compound; symmetry; method; reciprocal-space spacing of the Weyl points (WPs) closest to the Fermi level with the HSE06 hybrid functional [Å⁻¹]; log₁₀ of the HSE06 free-electron density n (cm⁻³) at 300 K
hexagonal BaAuSb; P6_3/mmc, No. 194; HSE06 with spin-orbit coupling; 0.00; 19.0
cubic Y3InC; Pm-3m, No. 221; HSE06 with spin-orbit coupling; 0.00; 19.8